PBE0-D3(BJ)//ωB97X-D3(BJ) predicts that the gas-phase dissociative electron attachment e⁻ + Pd(allyl)(NH2) → Pd(NH2)⁻ + allyl (remark: not checked against measurements) has a thermochemical threshold Eth(0 K) of 1.55 eV.
B2GP-PLYP-D3(BJ)//ωB97X-D3(BJ) gives the gas-phase dissociative ionization e⁻ + SiEt(OMe)3 → Si(OMe)3⁺ + C2H5 + 2 e⁻ (remark: not checked against measurements) a thermochemical threshold Eth(0 K) of 9.86 eV.
ωB97M-V//ωB97X-D3(BJ) gives the gas-phase dissociative electron attachment e⁻ + MoCl3(OtBu) → MoCl2(OtBu)⁻ + Cl (remark: not checked against measurements) a thermochemical threshold Eth(0 K) of 1.68 eV.
r2SCAN-D4//ωB97X-D3(BJ) predicts that the reaction CoO2(g) + e⁻ → CoO⁺(g) + O(g) + 2e⁻ (remark: not checked against measurements; a ground state's spin is unsure) has a thermochemical threshold Eth(0 K) of 12.52 eV.
r2SCAN-D4//ωB97X-D3(BJ) predicts that the reaction Al(OAc)2(g) + e⁻ → Al(OAc)(g) + OAc⁻(g) (remark: not checked against measurements) has a thermochemical threshold Eth(0 K) of 1.02 eV.
r2SCAN-D4//ωB97X-D3(BJ) gives the gas-phase dipolar dissociation e⁻ + P(CF3) → CF3⁺ + P⁻ + e⁻ (remark: not checked against measurements) a thermochemical threshold Eth(0 K) of 10.91 eV.
ωB97M-V//ωB97X-D3(BJ) predicts that the gas-phase dissociative electron attachment e⁻ + CuCp(NH3) → Cu(NH3) + Cp⁻ (remark: not checked against measurements) has a thermochemical threshold Eth(0 K) of 1.49 eV.
CCSD(T)//ωB97X-D3(BJ) predicts that the Cl-loss channel forming WCl2Br⁻ in DEA to gaseous WCl3Br (remark: not checked against measurements) has a thermochemical threshold Eth(0 K) of 1.81 eV.
ωB97M-V//ωB97X-D3(BJ) gives the H-loss channel forming NF2⁻ in DEA to gaseous NHF2 (remark: not checked against measurements) a thermochemical threshold Eth(0 K) of 2.00 eV.
CCSD(T)//ωB97X-D3(BJ) gives the gas-phase dissociative electron attachment e⁻ + SiH3(SiMe3) → SiH2(SiMe3) + H⁻ (remark: not checked against measurements) a thermochemical threshold Eth(0 K) of 3.02 eV.
PBE0-D3(BJ)//ωB97X-D3(BJ) predicts that the process SbO2(OH)(g) + e⁻ → SbO(OH)(g) + O⁺(g) + 2e⁻ (remark: not checked against measurements) has a thermochemical threshold Eth(0 K) of 15.95 eV.
B2GP-PLYP-D3(BJ)//ωB97X-D3(BJ) gives the gas-phase dissociative ionization e⁻ + ZnEt2(PMe3) → ZnEt2⁺ + PMe3 + 2 e⁻ (remark: not checked against measurements) a thermochemical threshold Eth(0 K) of 8.47 eV.
B2GP-PLYP-D3(BJ)//ωB97X-D3(BJ) gives the gas-phase dissociative ionization e⁻ + TiCl(OMe) → Ti(OMe)⁺ + Cl + 2 e⁻ (remark: not checked against measurements) a thermochemical threshold Eth(0 K) of 11.36 eV.
CCSD(T)//ωB97X-D3(BJ) predicts that the gas-phase dissociative ionization e⁻ + Ti(NH2)2(NMe2) → Ti(NH2)2⁺ + NMe2 + 2 e⁻ (remark: not checked against measurements) has a thermochemical threshold Eth(0 K) of 10.25 eV.
PBE0-D3(BJ)//ωB97X-D3(BJ) gives the gas-phase dissociative electron attachment e⁻ + Zn(NHtBu)2 → Zn(NHtBu)⁻ + NHtBu (remark: not checked against measurements) a thermochemical threshold Eth(0 K) of 2.05 eV.
ωB97M-V//ωB97X-D3(BJ) gives the PF3⁺ + IrH(PF3) + 2e⁻ fragmentation channel of gas-phase IrH(PF3)2 under electron impact (remark: not checked against measurements) a thermochemical threshold Eth(0 K) of 13.35 eV.
r2SCAN-D4//ωB97X-D3(BJ) gives the gas-phase dissociative ionization e⁻ + PHMe → PH + CH3⁺ + 2 e⁻ (remark: not checked against measurements) a thermochemical threshold Eth(0 K) of 12.87 eV.
r2SCAN-D4//ωB97X-D3(BJ) gives the gas-phase dissociative ionization e⁻ + InHMe2 → InHMe + CH3⁺ + 2 e⁻ (remark: not checked against measurements) a thermochemical threshold Eth(0 K) of 12.60 eV.
B2GP-PLYP-D3(BJ)//ωB97X-D3(BJ) gives the gas-phase dissociative electron attachment e⁻ + TiCpF → TiCp + F⁻ (remark: not checked against measurements; a ground state's spin is unsure) a thermochemical threshold Eth(0 K) of 3.38 eV.
CCSD(T)//ωB97X-D3(BJ) gives the gas-phase ion-pair formation e⁻ + NMe2Pr → CH3NCH2CH2CH3⁺ (rearranged) + CH3⁻ + e⁻ (parent molecule: N,N-dimethylpropylamine) (remark: not checked against measurements) a thermochemical threshold Eth(0 K) of 8.33 eV.
B2GP-PLYP-D3(BJ)//ωB97X-D3(BJ) predicts that the gas-phase dissociative electron attachment e⁻ + MnCp2 → MnCp⁻ + Cp (remark: not checked against measurements; a ground state's spin is unsure) has a thermochemical threshold Eth(0 K) of 2.03 eV.
r2SCAN-D4//ωB97X-D3(BJ) predicts that the reaction SiF2Cl2(g) + e⁻ → SiF2Cl⁺(g) + Cl(g) + 2e⁻ (remark: not checked against measurements) has a thermochemical threshold Eth(0 K) of 13.50 eV.
B2GP-PLYP-D3(BJ)//ωB97X-D3(BJ) gives the gas-phase DEA pathway of FeO(OH) with FeO⁻ as the ionic fragment and OH as the neutral fragment (remark: not checked against measurements; a ground state's spin is unsure) a thermochemical threshold Eth(0 K) of 2.53 eV.
PBE0-D3(BJ)//ωB97X-D3(BJ) predicts that the gas-phase dissociative ionization e⁻ + SeH(OMe) → SeH⁺ + OCH3 + 2 e⁻ (remark: not checked against measurements) has a thermochemical threshold Eth(0 K) of 11.79 eV.